Simulation summary

At the r2SCAN meta-GGA level, Ge_Ta in a-Ta4N (mean over sites) (remark: not checked against measurements; a learned potential made the glass; some hops don't start from their lowest state; some hops differ from the host atom's; sites were chosen for an easy hop of the host's atom) shows a vacancy binding energy, Eb, with a neighbouring Ta vacancy (positive if attractive) of 0.09 eV.